DFT results

compound; space group; case; experimental value; theory; remark; result
monolayer MoS2 with 8.6 × 10¹⁴ cm⁻² of adsorbed hydrogen; -; reaction 1/2 H2(g) → H(surface), 1.40 nm² cell; -; r²SCAN+rVV10; "not checked against measurements; a rebuilt layer, which a real surface needn't reach"; "mean reaction energy (from zero up to this coverage) 0.89 eV; mean reaction energy (from 5.7 per nm² up to this coverage) 0.55 eV"
lone Mn ad-atom on Ni(100); -; -; -; RPBE; -; "distance to the nearest Ni atom (at the easiest hop's saddle) 2.34 Å; height above the clean surface's outermost atom (at the easiest hop's saddle) 1.89 Å; Bader charge (at the easiest hop's saddle) 0.49 e; magnitude of its Hirshfeld spin moment (at the easiest hop's saddle) 4.44 μB"
bilayer of ZrSSe (Se-Zr-S from the bottom) on SnSe2 in AbC BaC stacking; -; sites lettered from the bottom, anions in capitals, strained to a common lattice; -; HSE06-D3(BJ) on r²SCAN+rVV10 geometries; not checked against measurements; electrostatic potential step (vacuum above minus below) 22.9 mV
the reaction N2O* → NO* + N* on Mo(110) precovered with 4.5 N(CH3)2 per nm²; -; 1.12 nm² cell; -; r²SCAN+rVV10//rev-vdW-DF2; "the same calculation in rev-vdW-DF2 missed its lab check on clean surfaces' barriers; an adsorbed state may be short-lived; it may split as it lands; the layer rearranges into a higher form than its reference, and a lower one may exist; no saddle, as the path falls straight to the products"; energy of the proposed path's top above the adsorbed reactant 0.41 eV
α-quartz SiO2(0001) with 9.7 geminal silanols per nm²; -; etch step (*O)2SiF2 + HF(g) + MeOH(g) → (*O)SiF3 + *OH + CH3OH(g) (HF breaking the Si-O back bond, with MeOH as the proton's relay), 1.44 nm² cell; -; r²SCAN+rVV10; "not checked against measurements; a better way to the gas may need less"; desorption energy of the gaseous product 0.57 eV
beta-Si3N4; -; C replacing Si paired with C replacing Si, net spin 1 μB at charge +1 and 0 μB at charge 0, in a metastable form at charge 0; -; HSE06 + one-dimensional multiphonon theory; "the pair isn't bound at some charges; such values missed their lab check badly, and real capture can be far faster"; "direct multiphonon capture cross-section at 300 K (hole capture at charge 0) 4.3e-15 cm²; direct multiphonon capture cross-section at 150 K (hole capture at charge 0) 5.9e-15 cm²; direct multiphonon capture cross-section at 450 K (hole capture at charge 0) 3.8e-15 cm²; direct multiphonon capture coefficient at 300 K (hole capture at charge 0) 5e-08 cm³/s; activation energy of the capture cross-section near 300 K (hole capture at charge 0) -0.01 eV"
amorphous In-Ga-Zn-O (In:Ga:Zn = 4:1:1); -; "In atom (bonded to 6 O; 2.59 Å from the defect) at interstitial H (charge -1; as a hydroxyl; nearest metals In at 2.6 Å, In at 2.6 Å, In at 2.7 Å, Ga at 3.1 Å and In at 3.1 Å)"; -; r2SCAN meta-GGA; "such values missed their lab check, which had only other elements; a learned potential made the glass; metals trap two of the electrons, and in HSE06 such forms are almost never as stable as charge +1; includes a lasting rearrangement of the glass"; "quadrupole coupling C_Q of ¹¹⁵In -207 MHz; field-gradient asymmetry η 0.31"
transfer of one chlorine atom from Al(CH3)2Cl* to the surface, leaving Al(CH3)2*, on CoAl(110) (Al/Co-terminated, 6.6 preadsorbed CH3/nm²); -; 0.91 nm² cell; -; RPBE//rev-vdW-DF2; "the layer rearranges into a higher form than its reference, and a lower one may exist; an adsorbed state may be short-lived; the barrier may be too high, as the path starts above the reactants' lowest state; the saddle has no imaginary mode on a rigid slab"; reverse activation barrier from the separately adsorbed products 0.77 eV
SiICH3(ads) → SiCH3(ads) + I(ads) on C54-TiSi2(131) (Si/Ti termination, a < b < c); -; -; -; RPBE//rev-vdW-DF2; -; activation barrier from the adsorbed reactant 0.07 eV
TiN; Fm-3m; (112)-oriented surface, unreconstructed, vicinal to Ti-ended (111), second lowest-energy edge termination in PBEsol at midway chemical potentials, whose least coordinated atom is Ti with 3 neighbours, with 0.33 more N atoms per period than the crystal and its terraces would have; TiN (Fm-3m): work function 4.5 eV (approximate value); RPBE on rescaled PBEsol geometries; not checked against measurements; work function 3.8 eV
amorphous In-Ga oxide (In:Ga = 1:5); -; O atom (neighbours Ga at 1.81 Å (which has 4 O), Ga at 1.86 Å (4 O), Ga at 2.11 Å (5 O)), defect-free, quenched sample 6, 1 eV broadening, energy scale calibrated to ZnO's measured peak; -; LAK with a full core hole on r²SCAN geometries; "such values missed their lab check; a learned potential made the glass"; "onset of the O K-edge absorption (where the cross-section reaches 0.25 Mb) 532.53 eV; centroid of the O K-edge absorption (over 528 to 548 eV) 539.09 eV; peak energy of the O K-edge absorption (1st of 3 peaks) 534.2 eV; peak energy of the O K-edge absorption (2nd of 3 peaks) 539.7 eV; peak energy of the O K-edge absorption (3rd of 3 peaks) 544.8 eV"
W; Im-3m; Re on W's site at the ⟨100⟩ edge dislocation, Burgers vector ⟨100⟩, line along ⟨011⟩, glide plane (011), one defect per 8.9 Å of line; -; DFT (PBEsol); the same calculation in r2SCAN missed its lab check; binding energy to the dislocation (positive if they attract) 0.76 eV
amorphous ternary oxide containing indium and gallium in a mole ratio of 1 to 2; -; O atom (bonded to 1 In and 2 Ga at 1.84 to 2.13 Å), defect-free, quenched sample 5; -; LAK on r²SCAN geometries; "such values missed their lab check; a learned potential made the glass"; quadrupole coupling C_Q of ¹⁷O 5.01 MHz
tetragonal SrTiO3; -; Rh replacing Ti, charge 0, spin 1/2, about C1 symmetry, nucleus: O with 2 Ti at 1.93 to 1.98 Å and 2 Sr at 2.64 to 2.68 Å, 4.26 Å from the atom with the most spin; -; DD-PBE0 on HSE06 geometries; some of the distortion may be the host's own; "isotropic ¹⁷O hyperfine coupling a -1.14 MHz; axial ¹⁷O hyperfine coupling b (A∥ = a + 2b) -1.29 MHz; quadrupole coupling eQVzz/h of ¹⁷O -1.15 MHz; net spin on the atom (in its Voronoi cell) 0.007 electrons"
hydroxylated wurtzite ZnO(0001), with 5.6 bridging OH per nm²; -; ordered monolayer of the silanetriol C4H12O3Si (O-H* + R-Si(OH)3 → O-Si(OH)2R* + H2O, R = butyl), 3.7 molecules per nm², 2 per cell; -; rev-vdW-DF2; "not checked against measurements; the polar slab has an unscreened field; the silanes aren't cross-linked; protons moved, so the layer isn't quite the equation's product; includes a rearrangement of the surface"; "reaction energy per molecule (from the uncoated surface and the gas, negative if favourable) -1.79 eV; reaction energy per area (from the uncoated surface and the gas, negative if favourable) -6.6 eV/nm²"
ferroelectric Pca2_1 HfO2(111) film sandwiched between Ru(0001) electrodes under short-circuit conditions; -; 6 cation planes thick, hcp Ru strained to fit the film, abrupt single-domain model, polarization counted from cubic fluorite, with 1/2 O added and 1/2 H added for each outermost cation at its top interface, polarized toward the top interface, at the interface that the polarization points toward; -; r²SCAN+rVV10; not checked against measurements; "areal density of contacts from the film's H to the electrode's Ru 8.9 per nm²; shortest length of contacts from the film's H to the electrode's Ru 1.69 Å; mean length of contacts from the film's H to the electrode's Ru 1.80 Å; areal density of contacts from the film's O to the electrode's Ru 20.1 per nm²; shortest length of contacts from the film's O to the electrode's Ru 1.96 Å; mean length of contacts from the film's O to the electrode's Ru 2.16 Å"